Simulation summary

gas-phase dissociative ionization e⁻ + ZnEt(NMe2) → ZnEt⁺ + NMe2 + 2 e⁻
functional: B2GP-PLYP-D3(BJ)//ωB97X-D3(BJ)
remark: not checked against measurements
thermochemical threshold Eth(0 K): 9.85 eV

gas-phase ion-pair formation e⁻ + Bi(OMe) → Bi⁺ + OCH3⁻ + e⁻
functional: B2GP-PLYP-D3(BJ)//ωB97X-D3(BJ)
remark: not checked against measurements; an atom's spin-orbit lowering may be too small
thermochemical threshold Eth(0 K): 7.97 eV

F atom elimination from TiHF2 upon gas-phase electron capture to leave the TiHF⁻ anion
functional: ωB97M-V//ωB97X-D3(BJ)
remark: not checked against measurements; a ground state's spin is unsure; spin-contaminated
thermochemical threshold Eth(0 K): 5.65 eV

gas-phase ion-pair formation e⁻ + BH3(NHMe2) → BH2(NHMe2)⁺ + H⁻ + e⁻
functional: PBE0-D3(BJ)//ωB97X-D3(BJ)
remark: not checked against measurements
thermochemical threshold Eth(0 K): 8.95 eV

the gas-phase dissociative electron attachment e⁻ + GeF4(OH2) → GeF3(OH2)⁻ (as loosely held pieces) + F
functional: ωB97M-V//ωB97X-D3(BJ)
remark: not checked against measurements
thermochemical threshold Eth(0 K): 1.15 eV

gas-phase dissociative ionization e⁻ + YCl2(SMe) → YCl(SMe)⁺ + Cl + 2 e⁻
functional: ωB97M-V//ωB97X-D3(BJ)
remark: not checked against measurements
thermochemical threshold Eth(0 K): 11.54 eV

dissociative electron attachment to gas-phase SiFCl2I yielding I⁻ and SiFCl2
functional: PBE0-D3(BJ)//ωB97X-D3(BJ)
remark: not checked against measurements
thermochemical threshold Eth(0 K): 0.19 eV

gas-phase dissociative electron attachment e⁻ + HfCl3(Me-amd) → HfCl3 + Me-amd⁻, Me-amd: N,N'-dimethylacetamidinato
functional: B2GP-PLYP-D3(BJ)//ωB97X-D3(BJ)
remark: not checked against measurements
thermochemical threshold Eth(0 K): 3.67 eV

gas-phase dissociative electron attachment e⁻ + Hf(SiMe3)(OMe)3 → Hf(OMe)3⁻ + SiMe3
functional: PBE0-D3(BJ)//ωB97X-D3(BJ)
remark: not checked against measurements
thermochemical threshold Eth(0 K): 2.43 eV

the gas-phase dissociative electron attachment e⁻ + RhH(PF3) → RhH⁻ + PF3
functional: ωB97M-V//ωB97X-D3(BJ)
remark: not checked against measurements
thermochemical threshold Eth(0 K): 1.13 eV

gas-phase ion-pair formation e⁻ + WCp(CO)2(NO) → W(CO)2(NO)⁺ + Cp⁻ + e⁻
functional: B2GP-PLYP-D3(BJ)//ωB97X-D3(BJ)
remark: not checked against measurements
thermochemical threshold Eth(0 K): 11.02 eV

gas-phase ion-pair formation e⁻ + GeMe3(vinyl) → GeMe3⁺ + C2H3⁻ + e⁻
functional: PBE0-D3(BJ)//ωB97X-D3(BJ)
remark: not checked against measurements
thermochemical threshold Eth(0 K): 9.41 eV

the gas-phase dissociative electron attachment e⁻ + Re(O)H → ReH + O⁻
functional: CCSD(T)//ωB97X-D3(BJ)
remark: not checked against measurements; some of this molecule's thresholds have a large triples correction; includes a large, rough spin-orbit shift; a ground state's spin is unsure
thermochemical threshold Eth(0 K): 4.95 eV

gas-phase dissociative electron attachment e⁻ + Ru(EtCp)(dmpd) → Ru(dmpd)⁻ + EtCp, dmpd: 2,4-dimethylpentadienyl
functional: B2GP-PLYP-D3(BJ)//ωB97X-D3(BJ)
remark: not checked against measurements
thermochemical threshold Eth(0 K): 5.19 eV

GeHCl⁺ formation from gas-phase GeHCl2 (e⁻ + GeHCl2 → GeHCl⁺ + Cl + 2e⁻)
functional: B2GP-PLYP-D3(BJ)//ωB97X-D3(BJ)
remark: not checked against measurements
thermochemical threshold Eth(0 K): 11.88 eV

the gas-phase dissociative electron attachment e⁻ + Te(NH2)(NEtMe) → Te(NEtMe)⁻ + NH2
functional: r2SCAN-D4//ωB97X-D3(BJ)
remark: not checked against measurements
thermochemical threshold Eth(0 K): 0.44 eV

Br⁻ + ZnCl⁺ ion-pair channel of gas-phase ZnClBr under electron impact
functional: B2GP-PLYP-D3(BJ)//ωB97X-D3(BJ)
remark: not checked against measurements
thermochemical threshold Eth(0 K): 9.49 eV

GaBr2(C2H4)⁺ formation from gas-phase GaBr3(C2H4) (e⁻ + GaBr3(C2H4) → GaBr2(C2H4)⁺ + Br + 2e⁻)
functional: PBE0-D3(BJ)//ωB97X-D3(BJ)
remark: not checked against measurements
thermochemical threshold Eth(0 K): 10.43 eV

appearance of I⁺ from gaseous AlH2I under electron impact (co-products: AlH2 + 2 e⁻)
functional: B2GP-PLYP-D3(BJ)//ωB97X-D3(BJ)
remark: not checked against measurements
thermochemical threshold Eth(0 K): 13.87 eV

gas-phase dissociative ionization e⁻ + InH2(NMe3) → InH(NMe3)⁺ + H + 2 e⁻
functional: CCSD(T)//ωB97X-D3(BJ)
remark: not checked against measurements
thermochemical threshold Eth(0 K): 8.37 eV

F⁻ + NbF4⁺ ion-pair channel of gas-phase NbF5 under electron impact
functional: B2GP-PLYP-D3(BJ)//ωB97X-D3(BJ)
remark: not checked against measurements
thermochemical threshold Eth(0 K): 10.11 eV

gas-phase dissociative electron attachment e⁻ + SiH2(NEt2)2 → SiH2(NEt2) + NEt2⁻
functional: ωB97M-V//ωB97X-D3(BJ)
remark: not checked against measurements
thermochemical threshold Eth(0 K): 3.33 eV

the gas-phase dissociative electron attachment e⁻ + MnBr(CO)5 → Mn(CO)5 + Br⁻
functional: B2GP-PLYP-D3(BJ)//ωB97X-D3(BJ)
remark: not checked against measurements
thermochemical threshold Eth(0 K): -1.12 eV

gas-phase dissociative ionization e⁻ + Ti(OEt) → Ti⁺ + OEt + 2 e⁻
functional: ωB97M-V//ωB97X-D3(BJ)
remark: not checked against measurements; unsure, as CCSD(T) disagrees; a ground state's spin is unsure; a structure keeps a stray imaginary mode
thermochemical threshold Eth(0 K): 10.37 eV

gas-phase ion-pair formation e⁻ + GeCl3(SMe) → GeCl3⁻ + SMe⁺ + e⁻
functional: B2GP-PLYP-D3(BJ)//ωB97X-D3(BJ)
remark: not checked against measurements
thermochemical threshold Eth(0 K): 8.40 eV

gas-phase dissociative ionization e⁻ + InH(NEtMe) → In(NEtMe) + H⁺ + 2 e⁻
functional: r2SCAN-D4//ωB97X-D3(BJ)
remark: not checked against measurements
thermochemical threshold Eth(0 K): 14.78 eV

gas-phase dissociative ionization e⁻ + Ga(CH2SiMe3)Cl2 → Ga(CH2SiMe3)Cl + Cl⁺ + 2 e⁻
functional: r2SCAN-D4//ωB97X-D3(BJ)
remark: not checked against measurements
thermochemical threshold Eth(0 K): 17.36 eV

the gas-phase dissociative ionization e⁻ + ZnF(OH) → ZnF⁺ + OH + 2 e⁻
functional: ωB97M-V//ωB97X-D3(BJ)
remark: not checked against measurements
thermochemical threshold Eth(0 K): 13.50 eV

F atom elimination from GeFI upon gas-phase electron capture to leave the GeI⁻ anion
functional: B2GP-PLYP-D3(BJ)//ωB97X-D3(BJ)
remark: not checked against measurements
thermochemical threshold Eth(0 K): 3.81 eV

Cl⁻ + WH2Cl3⁺ ion-pair channel of gas-phase WH2Cl4 under electron impact
functional: ωB97M-V//ωB97X-D3(BJ)
remark: not checked against measurements
thermochemical threshold Eth(0 K): 7.30 eV

appearance of Cl⁺ from gaseous InClI under electron impact (co-products: InI + 2 e⁻)
functional: r2SCAN-D4//ωB97X-D3(BJ)
remark: not checked against measurements
thermochemical threshold Eth(0 K): 15.24 eV

gas-phase ion-pair formation e⁻ + Fe(iPr-amd) → Fe⁻ + iPr-amd⁺ (rearranged) + e⁻, iPr-amd: N,N'-diisopropylacetamidinato
functional: B2GP-PLYP-D3(BJ)//ωB97X-D3(BJ)
remark: not checked against measurements; a ground state's spin is unsure
thermochemical threshold Eth(0 K): 8.22 eV